Computed values

1. initially clean Al(110) surface with O at a coverage of 2.2 × 10¹⁴ cm⁻², recoil ejection of Al from the surface, Al given 8.335 eV along the outward surface normal, 6 Al-Al and 2 Al-O bonds to the rest of the surface, Δz = 1.29 Å below the highest atom, 0.90 nm² cell, 0 K, single run: r2SCAN molecular dynamics rise of the Al (at 71.41 fs) 3.57 Å, rise of the Al (at 83.03 fs) 4.02 Å, rise of the Al (at 99.32 fs) 4.54 Å, rise of the Al (at 119.92 fs) 5.02 Å, rise of the Al (at 149.8 fs) 5.54 Å